1. hcp Co: WC density of states within about 0.2 eV of the Fermi energy 0.847 states/eV per atom, spin polarization near the Fermi level -62.67 %, maximum spin magnetic moment on a single atom 1.657 Bohr magnetons [experiment: ordered moment = 1.72 μB (for Co, 0 K, neutron diffraction)]
2. Ag2CoAl [Fm-3m]: DFT-PBEsol density of states within about 0.2 eV of the Fermi energy 1.201 states/eV per atom, mean Fermi velocity ⟨v_F⟩ 2.590 10⁵ m/s, spin polarization near the Fermi level -70.14 %, maximum spin magnetic moment on a single atom 1.348 Bohr magnetons
3. AlB2-type VB2 [P6/mmm], +1.6% uniaxial strain along [1-100], other dimensions held: DFT-PBEsol density of states within about 0.2 eV of the Fermi energy 0.396 states/eV per atom, mean Fermi velocity ⟨v_F⟩ 5.000 10⁵ m/s, strain energy 4.185 meV per atom, uniaxial normal stress (compression negative) 10.62 GPa
4. TiZrN2 [P-6m2], +1% biaxial strain in the (10-10) plane: DFT-PBE density of states within about 0.2 eV of the Fermi energy 0.302 states/eV per atom, mean Fermi velocity ⟨v_F⟩ 4.942 10⁵ m/s, strain energy 3.907 meV per atom, average of the two in-plane principal stresses (tension taken as positive) 5.345 GPa
5. PdHg7 [Pmm2]: DFT (LDA) density of states within about 0.2 eV of the Fermi energy 0.326 states/eV per atom
6. Ga2SbI [P-6m2]: rev-vdW-DF2 density of states within about 0.2 eV of the Fermi energy 0.348 states/eV per atom
7. IrCuAl2 [P4/mmm], -3% biaxial strain in the (100) plane, other dimensions held: DFT (LDA) density of states within about 0.2 eV of the Fermi energy 0.276 states/eV per atom
8. AuInSe2 [P3m1]: PW91 density of states within about 0.2 eV of the Fermi energy 0.194 states/eV per atom
9. SbPbS2 [P63/mmc]: DFT-PBEsol density of states within about 0.2 eV of the Fermi energy 0.341 states/eV per atom
10. cubic perovskite SrNbO3 [Pm-3m], -0.5% uniaxial strain along [110]: DFT-r2SCAN (remark: doubtful) density of states within about 0.2 eV of the Fermi energy 0.243 states/eV per atom
11. Ru2N [R-3m]: DFT-r2SCAN density of states within about 0.2 eV of the Fermi energy 1.042 states/eV per atom, mean Fermi velocity ⟨v_F⟩ 4.410 10⁵ m/s
12. hcp In: DFT (LDA) density of states within about 0.2 eV of the Fermi energy 0.436 states/eV per atom, mean Fermi velocity ⟨v_F⟩ 14.56 10⁵ m/s
13. SrCaRu2O6 [I-42m], -2% uniaxial strain along [100]: DFT-PBEsol density of states within about 0.2 eV of the Fermi energy 0.894 states/eV per atom
14. YbSnWO6 [P4mm], at 3 GPa: DFT-r2SCAN density of states within about 0.2 eV of the Fermi energy 0.660 states/eV per atom
15. BaCaMn2Bi4 [P4mm], +2% biaxial strain in the (100) plane, other dimensions held: DFT-PBEsol (remark: not the ground state; doubtful) density of states within about 0.2 eV of the Fermi energy 0.690 states/eV per atom
16. Pt5InP [P4/mmm], -0.5% biaxial strain in the (110) plane: DFT-PBE density of states within about 0.2 eV of the Fermi energy 0.188 states/eV per atom, strain energy 0.978 meV per atom, average of the two in-plane principal stresses (tension taken as positive) -1.924 GPa